orthorhombic ordered Mg0.5Zn0.5O in Pmc2_1, Pd_Zn center, ordered phase of the alloy by r²SCAN with HSE06 band edges => zero-phonon transition energy for electron capture by the q = +1 defect 2.10 eV, Franck–Condon shift for electron capture at charge +1 0.81 eV, average vibrational quantum for electron capture by a centre of charge +1 66 meV, HR factor S, lower limit (e⁻ capture, charge state +1) 12.2, classical barrier for nonradiative electron capture in the +1 charge state 0.51 eV, luminescence band width at room temperature for capture of an electron by the defect with charge +1 0.59 eV
Cl on O's site in amorphous In-Ga-Zn oxide (In:Ga:Zn = 4:1:1), at an O site originally bonded to In at 2.12 Å, In at 2.15 Å, In at 2.17 Å, In at 2.20 Å by DD-PBE0 (remark: a learned potential made the glass; not checked against measurements; one site in one model; includes a lasting rearrangement of the glass) => V_O filling energy per ½Cl2 (charge 0 vacant, +1 occupied, εF at the CBM, negative if energy is released) -1.81 eV, V_O filling energy per ½Cl2 (charge +2 vacant, +1 occupied, εF at the CBM, negative if energy is released) -1.13 eV
the aqueous equilibrium [Ru(C2O4)2(H2O)2]⁻ + C2O4²⁻ ⇌ [Ru(C2O4)3]³⁻ + 2 H2O, ligand, in any protonation state: oxalate by LC-ωPBE-D3(BJ)/SMD//B3LYP-D4 with no outer waters (remark: the same calculation in ωB97M-V/SMD missed its lab check; the method's mean absolute error on like measurements is 10.4 log units) => log stability constant (log₁₀ K) at 25 °C 13.8
isolated W adatom on Ru(0001) whose top layer contains Zr at a fraction of 1/4 by PBEsol (remark: the same calculation in r2SCAN+rVV10 missed its lab check on metal adatoms; the added element's arrangement is assumed) => ΔE_ads from the free atom (negative = exothermic) -8.207 eV
non-crystalline In-Zn oxide of metal composition In:Zn = 1:2, O atom (bonded to 1 In and 3 Zn; 3.12 Å from the defect) at an O vacancy (charge +2; the missing O was bonded to 2 In and 2 Zn; nearest metals Zn at 2.2 Å, In at 2.5 Å, In at 2.6 Å, Zn at 2.7 Å and Zn at 3.1 Å) by r2SCAN (remark: not checked against measurements; a learned potential made the glass; without the cell's charged background, about 0.2 eV higher per unit of positive charge; with the core hole its sign may differ) => initial-state O 1s core-level shift (CLS) from the mean O binding energy in the defect-free film 0.21 eV, change in the atom's initial-state O 1s binding energy on introducing the defect 0.34 eV
unsaturated bond on a Si atom bonded to three other Si atoms, close to the interface of SiO2 on Si(001), 0.7 Å into the Si from interface 2, total charge -1, reaction: Si-H + H in a bond of the channel → bare Si + H2 by r2SCAN (remark: one path at one site in one model; the bonds that change differ from those named; the same calculation in HSE06 missed its lab check) => energy barrier from the initial state to the transition state 0.77 eV, reverse energy barrier 0.95 eV, ΔE = E_final − E_initial -0.18 eV
initially bare amorphous HfO2, then modified (added HBr: 7.5 per nm²), recoil ejection of Br from the surface, kick along the outward normal to the Br atom, which has no covalent bonds to the surface and lies 2.23 Å below the highest atom, 1.19 nm² cell at 0 K by r²SCAN molecular dynamics (remark: not checked against measurements; it's an ion on the surface but leaves neutral, so this includes moving an electron; a learned potential made the glass) => threshold recoil energy 5.16 eV, threshold recoil energy divided by the unrelaxed removal energy 1.02
zirconium at the coincidence-lattice interface of molybdenum (110) with the nitrogen-terminated (111) face of TiN, solute coverage 1 atom per 0.98 nm², 14:13 coincidence cell, 0.8° rotation, TiN strained 0.2% and -2.7% by r2SCAN (remark: not checked against measurements; an idealized interface, with no sites tried inside the TiN; the fracture surfaces are metastable) => free-surface segregation energy of a solute from a substitutional site in bulk Mo to the TiN fracture surface (negative if bound) -4.34 eV
rutile MgF2 in P42/mnm, Ba on Mg's site by r²SCAN with HSE06 band edges (remark: a further charge may be stable) => max. stable charge state q 1 e, lower limit of the stable charge states 0.00 e
interstitial H atom near the interface of a HfSiO4 layer on Si(001), 0.6 Å into the Si from interface 1, the upper (001) face of Si against HfSiO4, bonded to 1 O at charge +1, bonded to 2 Hf at charge -1 by HISS (remark: one site in one model; one charge is only metastable; its depth differs with its charge; the same calculation in HSE06 missed its lab check) => (+1/0) charge transition level above the Si VBM 2.25 eV
the reaction Al(CH3CH(CH2)CH3)2F* → Al(CH3CH(CH2)CH3)2* + F* on Al-terminated NiAl(100) by RPBE//rev-vdW-DF2 (remark: this method puts whole depositions too far uphill) => reaction energy relative to isolated adsorbed species, without coadsorbate interactions -0.15 eV
SiH3Cl adsorbed on Ru/Si-terminated CsCl-type RuSi(110) precovered with 3.1 PF3 per nm², in-plane cell area 0.97 nm² by optB88-vdW//rev-vdW-DF2 (remark: the same calculation in rev-vdW-DF2 missed its lab check on clean surfaces; it may split as it lands) => ΔE_ads (negative for stable adsorption) -1.19 eV
SiH3(NMe2) adsorbed on bare Au(111), coverage 0.86 per nm², intact by r²SCAN+rVV10 (remark: the real surface's reconstruction is left out) => surface deformation energy 0.03 eV, adsorbate deformation energy 0.09 eV, interaction energy (E_int) of the distorted fragments, adsorbate and surface -1.06 eV, nonlocal dispersion contribution to the adsorption energy -0.51 eV
formation of IrH(SiHCl2)Cl3 from IrCl3 and SiH2Cl2 by gas-phase oxidative addition by transition-state theory with Eckart tunneling on r²SCAN-D4//ωB97X-D3(BJ) (remark: the same calculation in ωB97M-V missed its lab check on rates; overstated, as the saddle lies below the reactants; may be far slower at low pressure; another path may be far faster; strong spin-orbit coupling is left out) => log10(k∞/cm³ molecule⁻¹ s⁻¹) at 100 °C -11.5, log10(k∞/cm³ molecule⁻¹ s⁻¹) at 200 °C -12.3, log10(k∞/cm³ molecule⁻¹ s⁻¹) at 300 °C -12.8, log10(k∞/cm³ molecule⁻¹ s⁻¹) at 400 °C -13.1
amorphous In-Zn oxide (In:Zn = 2:1), Zn atom (bonded to 4 O at 1.93 to 2.09 Å), defect-free, quenched sample 8 by HSE06 on r²SCAN geometries (remark: such values missed their lab check; a learned potential made the glass) => QCC C_Q for Zn-67 35.9 MHz
diamond cubic Si in Fd-3m, Au on Si's site next to In on Si's site, in its lowest form at each charge by HSE06 (remark: the spin is unsure) => acceptor level (-1/0) above Ev 0.66 eV, pressure coefficient of the (0/-1) charge transition level with respect to the valence band edge -3 meV/GPa, pressure coefficient of the (0/-1) transition level relative to the conduction band, as depth below the CBM -14 meV/GPa